Simulation summary

SnCl$_{4}$ on α-cristobalite SiO$_{2}$(101) with 4.9 single silanols per nm², adsorbed without dissociation, 0.61/nm² by r²SCAN+rVV10 → shortest bond from adsorbate Sn to surface O 2.36 Å, shortest hydrogen bond (O-H···Cl, from the surface's H to the acceptor) 2.35 Å, largest change in Sn-Cl bond length on adsorption 0.047 Å